Calculated properties

| Compound | Case | Functional | Remark | Smallest Ti-Ti separation within the cluster [Å] | Shortest distance to a surface Ti atom [Å] | Bader net charge on the supported cluster (positive = electron-deficient) [e] | net spin magnetisation of the cluster by Hirshfeld partitioning [Bohr magnetons] | E_adh (vs. isolated cluster at its as-adsorbed geometry, positive if bound) [eV] |
|---|---|---|---|---|---|---|---|---|
| a 5-atom Ti cluster on bare TiN(111), ending in Ti | lowest heaped or upright form | DFT (PBEsol) | includes a change of the slab's own moment; the slab's magnetism may be an artefact | 2.31 | 2.37 | -0.39 | 0.0 | 13.15 |